## GaP, P on the Ga site, charge +1, spin 1/2, about C3v symmetry, nucleus: P with 3 Ga at 2.34 to 2.35 Å and 1 P at 2.57 Å, with the most spin
PBEsol on HSE06 geometries results
net spin on the atom (in its Voronoi cell): 0.316 electrons

## amorphous 1:4:1 indium-gallium-zinc oxide, O atom (bonded to 3 Ga; 2.22 Å from the defect) at an O vacancy holding two H (charge +2; as one H on metal and a hydroxyl; the missing O was bonded to 1 In, 1 Ga and 1 Zn; nearest metals Ga at 2.0 Å, In at 2.2 Å, Zn at 2.2 Å, Ga at 3.2 Å and Ga at 3.8 Å)
LAK on r2SCAN geometries results
remark: such values missed their lab check; a learned potential made the glass
quadrupole coupling C_Q of ¹⁷O: 4.24 MHz

## t-ZrO₂ (101) slab in vacuum (P42/nmc, 6 cation layers), indices based on a 3.6 × 3.6 × 5.2 Å unit cell, no adsorbates, 1 Sr_Zr + 1 V_O per 45 Å² cell, dopants at the slab center
r2SCAN+rVV10 results
remark: not checked against measurements; the doped film is only metastable
mean change on doping in the bond vectors of cation layer 1 (counted from the surface, mean of both faces): 0.23 Å
mean change on doping in the bond vectors of cation layer 2 (counted from the surface, mean of both faces): 0.29 Å
mean change on doping in the bond vectors of cation layer 3 (counted from the surface, mean of both faces): 0.31 Å

## interfacial Y in the Cu(111)/Si₃N₄(0001) coincidence interface (beta polymorph of Si₃N₄), solute coverage 1 atom per 0.50 nm², 9:1 coincidence cell, 0° rotation, Si₃N₄ strained -0.3% and -0.3%
PBEsol results
remark: not checked against measurements; an idealized interface, with no sites tried inside the Si3N4
segregation energy from a substitutional site in bulk Cu (negative if bound) (most stable site): -2.12 eV

## amorphous In-Zn-O with In:Zn = 1:2, In atom (with a share of the trapped electrons; neighbours O at 2.16, 2.18, 2.27 and 2.38 Å; nearest metal Zn at 2.67 Å; 1.72 Å from the defect) at an O vacancy with one H 2.6 Å away (charge -1; as H on metal; the missing O was bonded to 2 In and 1 Zn; the metals nearest to the vacant site are Zn at 1.7 Å, In at 1.7 Å, In at 1.9 Å, In at 3.2 Å and Zn at 3.7 Å)
HSE06 on r2SCAN geometries results
remark: such values missed their lab check, which had only other elements; a learned potential made the glass; metals trap two of the electrons, and in HSE06 such forms are almost never as stable as charge +1
quadrupole coupling C_Q of ¹¹⁵In: -224 MHz
field-gradient asymmetry η: 0.17

## β-Si₃N₄(0001) covered with NH₂ (6.0 nm⁻²) and NH (6.0 nm⁻²), loss peak (mostly the scissor of NH2 bonded to Hf and Si) in the infrared difference spectrum (after less before, reacting groups only, field normal to the surface, 20 cm-1 line width) of the step N-HfCl2(NH2)* + NH3 → N-HfCl(NH2)2* + HCl (earlier: HfCl4 binds at N-H and loses Cl as HCl, then NH3 replaces the grafted group's Cl with NH2, releasing HCl), 1.5 nm² supercell
r2SCAN+rVV10 results
remark: such values missed their lab check in r2SCAN+rVV10; the product may have lower forms
harmonic wavenumber: 1525 cm-1

## clean Ir(111), ordered monolayer of the alcohol C18H38O (R-OH → RO* + ½ H2, R = octadecyl)
rev-vdW-DF2 results
remark: this kind of calculation missed its lab check
packing density with the lowest energy per molecule (out of 3.93, 4.49 and 5.24): 3.93 molecules/nm²

## Ti₅Si₃(0001) slab with one In atom substituted at the Ti site 5.1 Å below its Si/Ti-terminated surface
rev-vdW-DF2 results
remark: this method missed its lab check on pure metals
substitution energy (In taken from gaseous InH3 minus 3/2 H2, Ti returned to solid Ti): -0.27 eV

## C₂H₆ on clean In₀.₅Ga₀.₅As(110), molecular adsorption, coverage 0.69 nm⁻²
rev-vdW-DF2//r2SCAN+rVV10 results
remark: the same calculation in r2SCAN+rVV10 missed its lab check; the alloy is an ordered stand-in
adsorption energy (negative if bound): -0.23 eV

## wurtzite ZnO in P63mc, Ag on Zn's site next to In on Zn's site, charge +1, spin 1/2, about C1 symmetry, nucleus: Zn with 4 O at 1.95 to 1.99 Å, 3.05 Å from the atom with the most spin
PBEsol on HSE06 geometries results
remark: the sign means little, as η is near 1
quadrupole coupling eQVzz/h of ⁶⁷Zn: -6.65 MHz

## perovskite modification of NaTaO₃, (110) film at +2% biaxial strain, space group Pna21, pseudocubic axes a ≤ b
LDA results
remark: not checked against measurements; functionals disagree on how polar it is; the cell is polar, so this may be a frozen ferroelectric's response; the soft mode is very sensitive to the pseudopotentials
ionic polarization from formal charges: 4.5 μC/cm²

## amorphous In-Zn-O with In:Zn = 5:1, In atom (bonded to 6 O; 2.63 Å from the defect) at interstitial H (charge +1; as a hydroxyl; nearest metals In at 2.5 Å, In at 2.6 Å, In at 2.7 Å, In at 2.8 Å and In at 3.2 Å)
r2SCAN results
remark: such values missed their lab check, which had only other elements; a learned potential made the glass; the sign means little, as η is near 1
quadrupole coupling C_Q of ¹¹⁵In: -167 MHz
field-gradient asymmetry η: 0.96

## gas-phase ion-pair formation e⁻ + SiBr(NMe2) → SiBr⁻ + NMe2⁺ (rearranged) + e⁻
CCSD(T)//ωB97X-D3(BJ) results
remark: not checked against measurements
thermochemical threshold energy at 0 K: 8.42 eV

## GaAs, As on the Ga site complexed with a Sn substitutional on Ga, net charge +1 e
r2SCAN results
remark: such values missed their lab check, which had only other elements; one k-point can split like atoms by about 0.3 eV
initial-state Ga 2p binding-energy shift from the perfect crystal (one atom 3.5 Å from the defect's centre): 0.33 eV
initial-state Ga 2p binding-energy shift from the perfect crystal (one atom 3.8 Å from the defect's centre): 0.04 eV
initial-state Ga 2p binding-energy shift from the perfect crystal (mean over 2 atoms 4.5 Å from the defect's centre): 0.17 eV
initial-state Ga 2p binding-energy shift from the perfect crystal (one atom 5.0 Å from the defect's centre): 0.16 eV

## hydroxylated (0001) surface of α-Al₂O₃ at a bridging OH coverage of 15.3 nm⁻², band of the symmetric C-H stretch of CH2 bonded to C and Ru (2 modes per cell) at the reacting site after the step Ru(dmbd)(CO)3 → Ru(dmbd)(CO)2* + CO (dmbd = 2,3-dimethylbutadiene), 1.4 nm² supercell
r2SCAN+rVV10 results
remark: such values missed their lab check in r2SCAN+rVV10; the product may have lower forms
harmonic wavenumber (intensity-weighted mean): 3070 cm-1
anharmonic wavenumber (Morse estimate): 2940 cm-1
harmonic wavenumber with D in place of H: 2230 cm-1

## the reaction SiHBr* → SiH* + Br* on Si-terminated HfSi(210) (axes b < c < a)
rev-vdW-DF2 results
remark: not checked against measurements
reaction energy (each species adsorbed separately): -0.10 eV

## hexagonal AlTa₂C in P6₃/mmc, Ge substitutional on Ta
r2SCAN results
magnetic moment of Ge: 0 μB
relaxation volume: 3.2 Å³
shortest Ge-Al distance: 2.52 Å
shortest Ge-C distance: 2.90 Å
shortest Ge-Ta distance: 3.14 Å

## SiGe (space group F-43m) doped with 3.7×10²⁰ cm⁻³ Tl occupying 1.56% of the Si sublattice, ordered alloy supercell, periodic charge-neutral doping, pristine r2SCAN lattice constants
r2SCAN results
remark: not checked against measurements
mean linear lattice strain if the cell were freed: 0.167 %
linear lattice strain per dopant density: 4.57 Å³
computed change in the band gap from the dopants' lattice strain alone: 0.008 eV

## Pca2₁ Hf₀.₅Zr₀.₅O₂ with Y on 12.5% and W on 6.25% of the cation sites, zero stress, single Hf₁₃Zr₁₃Y₄W₂O₆₄ SQS, homogeneous polarization switching via the tetragonal phase
r2SCAN results
remark: not checked against measurements
switching barrier: 22.6 meV per formula unit
energy of the reversed state relative to the start, with the dopants left in place: 2.3 meV per formula unit
spontaneous polarization (half the charge switched along c): 46.2 μC/cm²

## gaseous Ge(OH)(dmamp), name: (1-dimethylamino-2-methyl-2-propoxo)(hydroxo)germanium
G0W0@ωB97X-D3(BJ)//ωB97X-D3(BJ) results
binding energy of occupied level 7 (counted from the highest, with levels of like energy grouped): 12.7 eV
binding energy of occupied level 8 (counted from the highest, with levels of like energy grouped): 12.8 eV
binding energy of occupied level 9 (counted from the highest, with levels of like energy grouped): 13.6 eV
binding energy of occupied level 10 (counted from the highest, with levels of like energy grouped): 13.9 eV
binding energy of occupied level 11 (counted from the highest, with levels of like energy grouped): 14.3 eV
binding energy of occupied level 12 (counted from the highest, with levels of like energy grouped): 14.5 eV

## bare tetragonal SrTiO3(001), TiO2-ended, ordered monolayer of the phosphonic acid C8H19O3P (R-PO(OH)2 → RPO3H* + H*, R = octyl, H* on a surface anion), 4.95 molecules per nm², 3 per cell
BEEF-vdW on rev-vdW-DF2 geometries results
remark: this kind of calculation missed its lab check; such changes were mostly too negative; a proton has passed between the heads, so the equation gives their average form
change in work function on coating (the step in the vacuum level, with no band bending): -0.65 eV

## OH-terminated α-cristobalite SiO₂(101) with 4.9 OH nm⁻² as single silanols, reaction O-Zr(C5H5)(NMe2)2* + NH3 → O-Zr(NH2)(NMe2)2* + CpH (co-reactant's ligand exchange; following O-H* + ZrCp(NMe2)3 → O-Zr(C5H5)(NMe2)2* + HNMe2; the grafted Zr is bonded to one O of the surface), 1.63 nm² surface cell
HSE06-D3(BJ)//r2SCAN+rVV10 results
remark: not checked against measurements
adsorption energy before reaction (negative if bound): -0.67 eV
reaction energy (from the separated reactants to the separated products): 1.13 eV
reaction energy (from the separated reactants to the separated products, at the best site found): 1.06 eV
reaction energy (from the separated reactants to the adsorbed products, before desorption): 0.57 eV
desorption energy of the gaseous product: 0.56 eV

## aqueous-phase reaction of F⁻/NH₄⁺ with the low-k OSG model cluster Si(CH₃)₂(OH)–OSiH₃ that breaks the Si–O bond, associative route in 1 M pre-associated etchant with 3 extra explicit solvent waters
ωB97M-V/SMD//B3LYP-D4 results
remark: this method missed its lab check
gas-phase electronic part of the Gibbs energy barrier at 25 °C: -46.0 kJ/mol
continuum solvation part of the Gibbs energy barrier at 25 °C: 48.7 kJ/mol
zero-point part of the Gibbs energy barrier at 25 °C: 12.2 kJ/mol
thermal enthalpy part of the Gibbs energy barrier at 25 °C: -2.9 kJ/mol
entropic (-TΔS) part of the Gibbs energy barrier at 25 °C: 61.3 kJ/mol

## an extra Cl atom in amorphous Ta4N5, in one cell, at the most stable site, with nearby atoms Ta 2.43, Ta 2.57, Ta 2.72, Ta 3.11 Å away, without zero-point energy
r2SCAN results
remark: not checked against measurements; a cell of the glass isn't fully settled; a most stable site has a host atom moved to another place, and a lower one may have been missed; a learned potential made the glass
solution energy at the most stable site (per atom, from Cl2 gas): -1.03 eV